DFT results

r2SCAN+D4 predicts that cubic MgRbCl3 (Pm-3m) (+0.5% biaxial strain in the (110) plane) (remark: without LO-TO splitting) has a highest zone-center phonon of 275 cm-1.
hybrid DFT (HSE06) predicts that cubic TaRbF6 (Fm-3m) has a volume of 26.5 Å³/atom.